Within DFT-LDA, AlNbO4 (Cmmm) (+1% uniaxial strain along [001]) is found to have an E_strained − E_unstrained of 1.234 meV per atom and an applied uniaxial stress (σ > 0 for tension) of 4.119 GPa.
tetragonal intermetallic FePt2Ni9 (P4/mmm) (-2% [001] uniaxial strain) was studied in EAM (force field), where its E_strained − E_unstrained equals 1.203 meV per atom and its applied uniaxial stress (σ > 0 for tension) equals -1.637 GPa.
Within GFN1-xTB (tight binding), rhombohedral ordered In0.75Ga0.25P0.25As0.75 (R3m) (-3% [11-20] uniaxial strain) is found to have a mean atomic volume of 25.9 Å³/atom.
Within optB88-vdW, monoclinic manganese phosphorus trisulfide (C2/m) ((001)-plane biaxial strain: +1.6%) is found to have a mean atomic volume of 21.0 Å³/atom.
In experiments on V2O5 (Pmmn) at ambient pressure, the electronic permittivity is 4 and the refractive index is 2.42. Within r2SCAN+D3(BJ)-ATM, α-vanadium pentoxide (Pmmn) (at 1 GPa) is found to have a frequency of the lowest Γ-point optical mode (negative values denote imaginary frequencies) of 63.21 cm⁻¹, an average electronic part of the relative permittivity of 5.277 and an isotropically averaged refractive index n(λ → ∞) of 2.297.
Within SevenNet-0 (machine-learned potential), Ta3VC4 (Cmmm) is found to have a mean atomic volume of 10.8 Å³/atom.
Within DFT (PBE), cubic gallium manganese silicide Ga2MnSi (Fm-3m) (remark: not the ground state) is found to have a magnetic moment of 0.89 μ_B/atom.
Ga2Al3P3As2 (R3m) (+1.5% biaxial strain in the (0001) plane, other dimensions held) was studied in GFN1-xTB (tight binding), where its E_strained − E_unstrained equals 4.775 meV per atom and its average in-plane normal stress (+ tensile, − compressive) equals 2.230 GPa.
Within rSCAN, orthorhombic ordered Si0.5Ge0.5 (Pmma) ((010)-plane biaxial strain: -2%) is found to have a frequency of the lowest Γ-point optical mode (negative values denote imaginary frequencies) of 103.8 cm⁻¹.
cubic Mo3SiC4 (P-43m) was studied in DFT (PBEsol), where its D_calc equals 6.278 g/cm3, its mean nearest-neighbour distance equals 1.931 angstrom, its unit-cell parameter a equals 4.583 angstrom and its average of the 4 shortest interatomic distances from the Mo site equals 2.024 angstrom.
Within DFT (PBE), orthorhombic strontium tin sulfide SrSnS3 (Amm2) (at 4.5 GPa) is found to have a mean atomic volume of 23.7 Å³/atom.
tetragonal ordered Ge0.9Si0.1 (I-4m2) (under +1.2% shear between [001] and [100]) was studied in DFT (PBE), where its theoretical minimum vertical band gap equals 0.240 eV.
When unstrained CuI (sphalerite, F-43m) is measured, the band gap is 3.06 eV (298 K). Within GFN1-xTB (tight binding), wurtzite CuI (P63mc) (-0.8% uniaxial strain along [0001]) is found to have a theoretical bandgap of 2.71 eV.
trigonal ZrPCl (P3m1) ((0001)-plane biaxial strain: -1.6%) was studied in LDA (VWN), where its theoretical minimum vertical band gap equals 1.681 eV.
hexagonal intermetallic HfNiAl (P-62m) was studied in PET-OMat-S (machine-learned potential), where its formation energy from the elements equals -0.64 eV atom⁻¹.
Within DFT-LDA, cubic indium bismuthide (F-43m) (remark: doubtful) is found to have a D(E) averaged from about 0.2 eV below to about 0.2 eV above EF of 0.140 states/eV per atom.